At the r2SCAN level, hexagonal Zr₃₆Au₁₇BC₁₈ in P6̄m2 shows a formation energy per atom of -0.73 eV atom⁻¹.
According to r2SCAN, the (213̄0) facet of hexagonal LuCuO₂ in P6₃/mmc has a surface formation energy of 1.12 J/m².
At the r²SCAN+rVV10 level, rhombohedral Ir₄Ge₃Sb₆Se₃ in R3̄ shows a net magnetization of 0.00 μB/atom.
According to r2SCAN, tetragonal NiPt₆Zn₂ in I4/mmm has an incompressibility of 230 GPa.
At the RPA on RPBE's orbitals, for r²SCAN's lowest face level, Mg2OS in Pmmn shows a RPA surface energy of 0.74 J/m².
At the r2SCAN level, hexagonal Ti₃HgC₂ in P6₃/mmc shows a density of 7.73 g/cc, an energy above the convex hull of competing phases of -14 meV/atom, a cohesive energy of the solid of 5.77 eV atom⁻¹ and an electronic density of states at the Fermi level N(EF) of 0.34 per eV per atom.
At the r2SCAN level, Sc7Ta8N16 in R-3m shows a cell volume per atom of 10.7 Å^3/atom.
At the RPBE level, the (201) facet of tetragonal Pt₅Cd₃ in P4/mmm (remark: on (201), nearest to Pt) shows a RPBE energy barrier for dissociative chemisorption of H₂(g) of 0.18 eV, a H₂ dissociation TS energy (RPBE) of 0.18 eV and a RPBE energy of H₂ fragments coadsorbed on neighboring sites of -0.54 eV.
According to HSE06, AsSeF in P21/c has a calculated bandgap of 2.35 eV.
At the MS2 level, interstitial He in orthorhombic Pd₆SiAs in Pmc2₁ shows a change in the cell's net magnetic moment due to a single helium interstitial of 0.00 μB.
At the r2SCAN level, rhombohedral NdSc₇Hf₈N₁₆ in R3̄m shows a modulus of elasticity in shear of 176 GPa and a Young's modulus E of 422 GPa.
According to r2SCAN, monoclinic Li₂HgAl₂S₅ in C2 has a density of 3.42 g/cc, an energy above the convex hull of competing phases of 27 meV/atom and a cohesive energy of the solid of 3.76 eV atom⁻¹.
According to HSE06, tetragonal Cu₂Ga₂Si₃P₄Se₄ in P4̄ has a calculated bandgap of 1.90 eV.
At the r²SCAN+rVV10 level, ScInSe3 in Cmc21 shows a cell volume per atom of 26.6 Å^3/atom.
According to r2SCAN, FeTiN2 in I41/amd has a formation energy per atom of -0.98 eV atom⁻¹.
At the r2SCAN level, orthorhombic MnTaN₂ in Cmcm shows a net magnetization of 0.00 μB/atom.
According to r2SCAN, the (111) facet of cubic IrAg₂₇Al₄ in Pm3̄m has a H₂O adsorption energy ΔE_ads in the molecular state from r2SCAN of -0.36 eV.
At the HSE06 level, rhombohedral Ba₂Sr₂ZnTiSb₂O₁₂ in R3̄ shows a calculated bandgap of 4.19 eV.
According to r2SCAN, the (100) facet of tetragonal Ba₅Ni₂Bi in I4/mcm has a vacuum work function of 2.25 eV.
According to r2SCAN, tetragonal TlCa₃InTe₄ in P4/nmm has a density of 5.41 g/cc, an energy above the convex hull of competing phases of 80 meV/atom, a cohesive energy of the solid of 3.52 eV atom⁻¹ and an electronic density of states at the Fermi level N(EF) of 0.22 per eV per atom.
According to r2SCAN, orthorhombic LuNiGe in Pnma has a cell volume per atom of 16.6 Å^3/atom.
At the r2SCAN level, cubic LiMnPtSn in F4̄3m shows a maximum atomic magnetic moment μ_max of 4.10 μB, a μ0M of 0.75 T, an absolute DOS spin polarization at EF of 19 % and an energy of the lowest non-ferromagnetic order relative to the ferromagnetic state of 42 meV per magnetic atom.
According to r2SCAN, cubic Ni₃AuN in Pm3̄m (species: O2) has a negative of the reaction energy for O₂ uptake of 4.52 eV per molecule and a first-step gravimetric O₂ capacity of 12.4 %.
At the r²SCAN+rVV10 level, half-Heusler ScNiSb in F-43m shows a net magnetization of 0.00 μB/atom.